Simulation summary

Compound, Case, Method, Remark, "Change in ionisation energy from the bare film (from the bulk band edge, mean of both faces) [eV]"
Pca2_1 HfO2 (100) slab in vacuum (4 cation layers), "polar axis c, with 2 H2O taken up on each face per 25 Å² cell", one-shot HSE06 on r²SCAN+rVV10 orbitals and geometries, not checked against measurements; sensitive to the arrangement of H, -1.71
freestanding (010)-oriented nonpolar Pbcn Hf0.5Zr0.5O2 thin film with a thickness of 6 cation layers, "indexed on a 4.9 × 5.7 × 5.2 Å cell, Hf and Zr in alternate planes, with 1 H2O taken up on each face per 26 Å² cell", one-shot HSE06 on r²SCAN+rVV10 orbitals and geometries, not checked against measurements; the bare film is only metastable; it may have no barrier to the lower form; sensitive to the arrangement of H; only metastable, -0.59